Simulation summary

PBEsol on r2SCAN geometries run on RuSi in Pm-3m, Mo solute, chemical-potential range limited by precipitation of the pure elements or by vacancies forming spontaneously, without other compounds as competing phases (remark: the same calculation in r2SCAN missed its lab check; this route is in doubt) finished: activation energy for Si-vacancy-mediated diffusion at equilibrium under Ru-rich conditions, referenced to the most stable site = 4.77 eV, equilibrium Ea for Si-vacancy-assisted diffusion from the ground-state site, Si-rich = 7.53 eV
PBEsol on r2SCAN geometries run on IrSi in Pnma, dissolved Li, rich limits set by the pure elements or spontaneous vacancies, ignoring other compounds (remark: the same calculation in r2SCAN missed its lab check) finished: activation energy for Si-vacancy-mediated diffusion at equilibrium under Ir-rich conditions, referenced to the most stable site = 2.91 eV, equilibrium Ea for Si-vacancy-assisted diffusion from the ground-state site, Si-rich = 7.27 eV
RPBE on r2SCAN geometries run on TiSi in Pnma, Mg solute, chemical-potential range limited by precipitation of the pure elements or by vacancies forming spontaneously, without other compounds as competing phases (remark: the same calculation in r2SCAN missed its lab check; this route is in doubt) finished: activation energy for Si-vacancy-mediated diffusion at equilibrium under Ti-rich conditions, referenced to the most stable site = 3.77 eV, equilibrium Ea for Si-vacancy-assisted diffusion from the ground-state site, Si-rich = 7.01 eV
DFT-r2SCAN run on RhSi in Pnma, Au solute, chemical-potential range limited by precipitation of the pure elements or by vacancies forming spontaneously, without other compounds as competing phases (remark: this method missed its lab check) finished: activation energy for Si-vacancy-mediated diffusion at equilibrium under Rh-rich conditions, referenced to the most stable site = 1.62 eV, equilibrium Ea for Si-vacancy-assisted diffusion from the ground-state site, Si-rich = 6.59 eV